According to r²SCAN+rVV10, P21/m ZrTe3(001) on P-3m1 Ta2C(01-11) has an interfacial work of separation of 1.48 J/m², a closest atomic contact across the interface of 2.81 Å and a contact potential difference Φ(ZrTe3) − Φ(Ta2C) of 0.39 eV.

At the r²SCAN+rVV10 level, I4/mcm Ta2Si(101) on P21/c TaON(111) (remark: this method failed a lab check: work of separation) shows an interfacial work of separation of 2.70 J/m².

At the r²SCAN+rVV10 level, zinc blende-structured SiC(110) covered by Ce(001) (remark: this method failed its lab check) shows an interfacial work of separation of 3.31 J/m², a metal–substrate work of adhesion Wa (not exceeding 2σ_metal) of 2.92 J/m² and a contact angle of 0 deg.

At the r²SCAN+rVV10 level, Fm-3m NdTe(100)/P6_3mc CdSe(10-10) (remark: this method failed a lab check: work of separation) shows an interfacial work of separation of 0.73 J/m².

At the r²SCAN+rVV10 level, Fm-3m ThSe(100)/P-6m2 WC(10-10) shows an interfacial work of separation of 3.82 J/m², a closest atomic contact across the interface of 2.70 Å and a contact potential difference Φ(ThSe) − Φ(WC) of -2.62 eV.

According to r²SCAN+rVV10, Pm-3m SrTiO3(110)/P-4m2 InGaP2(100) [zincblende (110)] has an interfacial work of separation of 1.24 J/m², a closest atomic contact across the interface of 1.97 Å and a potential step due to the interface dipole of -1.87 eV.

According to r²SCAN+rVV10, TaNi2S2 in bilayer form (remark: this method failed a lab check: work of separation) has a work of adhesion of 0.383 J/m².

According to r²SCAN+rVV10, P4/mbm Hf3Si2(111)/R-3m RbTbS2(10-11) (remark: this method failed a lab check: work of separation) has an interfacial work of separation of 1.38 J/m².

At the r²SCAN+rVV10 level, LiF(001) covered by Pd(001) (remark: this method failed a lab check: a work of adhesion's change between two substrates) shows an interfacial work of separation of 0.49 J/m², a metal–substrate work of adhesion Wa (not exceeding 2σ_metal) of 0.49 J/m² and a contact angle of 140 deg.

At the r²SCAN+rVV10 level, Pa-3 PdAs2(100)/P6_3mc AlN(10-10) (remark: this method failed a lab check: work of separation) shows an interfacial work of separation of 1.31 J/m².

At the r²SCAN+rVV10 level, Pnnm CuSe2(101) on P-4m2 CdZnTe2(001) [zincblende (100)] (remark: this method failed a lab check: work of separation) shows an interfacial work of separation of 0.48 J/m².

According to r²SCAN+rVV10, I4/m Nb5Se4(110)/P-4m2 Si3Ge(210) [diamond structure (310)] (remark: this method failed a lab check: work of separation) has an interfacial work of separation of 1.30 J/m².

At the r²SCAN+rVV10 level, Pmmn Cu3Al(100)/I-42d SiO2(101) (remark: this method failed a lab check: work of separation) shows an interfacial work of separation of 0.92 J/m².

According to r²SCAN+rVV10, F-43m ScPdSb(110)/Pnma Sb2S3(100) has an interfacial work of separation of 1.01 J/m², a closest atomic contact across the interface of 2.44 Å and a potential step due to the interface dipole of -0.48 eV.

According to r²SCAN+rVV10, P-3m1 Ge2Sb2Te5(0001) on P63/mmc MoS2(0001) has an interfacial work of separation of 0.29 J/m², a closest atomic contact across the interface of 3.55 Å and a potential step due to the interface dipole of -0.17 eV.

According to r²SCAN+rVV10, Pb(001) on Sn-ended Zr2SnC(0001) (211 MAX structure) has an interfacial work of separation of 1.26 J/m², a metal–substrate work of adhesion Wa (not exceeding 2σ_metal) of 0.93 J/m², a contact angle of 0 deg and an interface spacing of 2.75 Å.

At the r²SCAN+rVV10 level, Fm-3m HfN(100) on I4/mmm Dy2O2Te(103) (remark: this method failed a lab check: work of separation) shows an interfacial work of separation of 1.36 J/m².

At the r²SCAN+rVV10 level, Fm-3m Ag(111)/P4/nmm Ba2OTe(001) (remark: this method failed a lab check: work of separation) shows an interfacial work of separation of 0.69 J/m².

At the r²SCAN+rVV10 level, Rh(001) on TiO2(101) (rutile structure) (remark: this method failed a lab check: a work of adhesion's change between two substrates) shows an interfacial work of separation of 1.97 J/m², a metal–substrate work of adhesion Wa (not exceeding 2σ_metal) of 1.97 J/m² and a contact angle of 111 deg.

At the r²SCAN+rVV10 level, Pmmn Ag3Sn(100)/P6_3/mmc V2GaC(0001) shows an interfacial work of separation of 3.60 J/m², a closest atomic contact across the interface of 2.84 Å and a contact potential difference Φ(Ag3Sn) − Φ(V2GaC) of -0.32 eV.

According to r²SCAN+rVV10, Pm-3m VRh3(100) on Pm-3m PbTiO3(100) (remark: this method failed a lab check: work of separation) has an interfacial work of separation of 3.41 J/m².

At the r²SCAN+rVV10 level, Pm-3m HoRh(110) on P4/nmm InBi(001) shows an interfacial work of separation of 1.43 J/m², a closest atomic contact across the interface of 2.67 Å and a contact potential difference Φ(HoRh) − Φ(InBi) of -0.63 eV.

At the r²SCAN+rVV10 level, TiSi(110) covered by Sn(100) shows an interfacial work of separation of 1.66 J/m², a metal–substrate work of adhesion Wa (not exceeding 2σ_metal) of 1.19 J/m², a contact angle of 0 deg and an interface spacing of 1.89 Å.

According to r²SCAN+rVV10, Pnnm OsSb2(110)/I-42d CuBSe2(101) has an interfacial work of separation of 1.06 J/m², a closest atomic contact across the interface of 2.48 Å and a potential step due to the interface dipole of -0.34 eV.